DFT results

Ge(001)-(2×1):H surface, apart from the reacting sites, reaction Si3H8(g) → Si2H5* + SiH3* (dissociative adsorption) at the two atoms of one dimer (bare Ge and bare Ge), 2.56 nm² supercell / RPBE//r2SCAN+rVV10 (remark: not checked against measurements; one fragment hasn't reached its own site; other bonds change too) / energy of the product relative to the separated reactants: 0.82 eV
surface reaction SiH2N(CH3)2_ads → SiHN(CH3)2_ads + H_ads on single-crystal Mo(111) / rev-vdW-DF2 (remark: not checked against measurements) / ΔE of reaction with adsorbates at infinite separation: -0.18 eV
elementary step Rh(PF3)2* + * → Rh(PF3)* + PF3* on Rh(211) / optB88-vdW//rev-vdW-DF2 (remark: this method puts whole depositions too far uphill) / ΔE of reaction with adsorbates at infinite separation: -0.11 eV
amorphous SiO2 with 4.1 OH per nm², reaction O-H* + MoOCl4 → O-MoOCl3* + HCl at a full inhibitor layer of ethanol (bound by EtOH + OH* → C2H5O* + H2O; 3.4 per nm²), less one molecule per cell,, 1.45 nm² cell / optB88-vdW//r2SCAN+rVV10 (remark: not checked against measurements; one patch of a glass that a learned potential made; the separated products may be too high; the slab has a lower form) / reaction energy from the separated reactants to the separated products: -0.11 eV
bare NiAl(110), reaction HfCl4 → HfCl3* + Cl* at a full inhibitor layer of aniline (bound by aniline → C6H6N* + ½ H2; 4.3 per nm²), 0.92 nm² cell / r2SCAN+rVV10 (remark: not checked against measurements; the inhibitors move aside, over an unknown barrier) / E(adsorbed products) − E(separated reactants): 0.39 eV
reaction N2H4* → 2 NH2* on Ru(0001) precovered with 1.9 (EtCp) per nm², supercell area of 1.59 nm² / r2SCAN+rVV10//rev-vdW-DF2 (remark: not checked against measurements) / ΔE of reaction with adsorbates at infinite separation: -1.92 eV
elementary step Ir(CH3C(CH2)CH3)F5* → IrF5* + CH3C(CH2)CH3* over Al–Ir-terminated IrAl(110) / rev-vdW-DF2 (remark: this method puts whole depositions too far uphill) / ΔE of reaction with adsorbates at infinite separation: -0.84 eV
the reaction CO* → C* + O* on Ir(211) precovered with 3.7 O per nm², 1.09 nm² cell / rev-vdW-DF2 (remark: not checked against measurements) / ΔE of reaction with adsorbates at infinite separation: 1.91 eV